{"compound": "Al2GaP3", "space_group": "No. 8", "method": "rSCAN", "remark": "doubtful: it includes the strain energy of another functional's geometry", "total energy with respect to the Imm2-ordered phase [meV per atom]": -0.358}
{"compound": "Au2CuSn3", "space_group": "No. 167", "method": "WC", "remark": "doubtful: the average over energy may be far from the value at the Fermi level itself, and can even change the other way", "electronic DOS in a window of about ±0.4 eV centered on the Fermi energy [states/eV per atom]": 0.352}
{"compound": "SrPbSe2", "space_group": "No. 166", "method": "MACE-MPA-0 (machine-learned potential)", "lowest optical phonon frequency at Γ (imaginary shown as negative) [cm⁻¹]": 46.18}
{"compound": "Ru2Br3I3", "space_group": "No. 38", "method": "PBE+D3(BJ)", "unit-cell edge length a [Å]": 5.974, "b-axis lattice constant [Å]": 11.50, "lattice constant c [Å]": 6.684, "crystallographic density D_x [g/cm3]": 5.948, "mean nearest-neighbour (NN) spacing [Å]": 2.583, "shortest center-to-vertex distance in the Br coordination polyhedron [Å]": 2.537}
{"compound": "Li4SiGeO6", "space_group": "No. 8", "system": "-2.4% [001] uniaxial strain", "method": "HSE06@PBE", "calculated smallest valence-to-conduction band gap at the same k-point [eV]": 6.455}
{"compound": "CdSn2GeO4", "space_group": "No. 8", "system": "under 3 GPa", "method": "optB88-vdW", "atomic volume [A^3/atom]": 15.9}
{"compound": "AgInSe2 (AISe)", "space_group": "No. 140", "method": "RPBE", "remark": "doubtful", "electronic DOS in a window of about ±0.2 eV centered on the Fermi energy [states/eV per atom]": 0.023}
{"compound": "Al3O4", "space_group": "No. 74", "method": "PBE", "atomic volume [A^3/atom]": 9.8}
{"compound": "zinc-blende gallium monoarsenide", "system": "under biaxial strain of +2% in the (110) plane, other dimensions fixed", "method": "PBEsol", "mean nearest-neighbour (NN) spacing [Å]": 2.476, "shortest center-to-vertex distance in the As coordination polyhedron [Å]": 2.476, "maximum distance from As to its first-shell neighbors [Å]": 2.492}
{"compound": "Li13Sn5", "space_group": "P-3m1", "method": "r²SCAN+SOC", "remark": "doubtful: it includes the strain energy of another functional's geometry", "ΔH_f [eV atom⁻¹]": -0.44}
{"compound": "Rb2NiSn2O6", "space_group": "No. 20", "method": "PBE+U", "largest on-site spin moment [μB]": 1.780}
{"compound": "RbCrW2O8", "space_group": "No. 164", "method": "PBE+U", "ΔH_f [eV atom⁻¹]": -2.22}